Calculated properties

[r2SCAN+rVV10] Rb2PaI5Cl [I4mm, #107]: me* = 28.00 m₀
[r2SCAN] K3OsBr2F6 [C2/m]: net spin moment = 0.0 μB per atom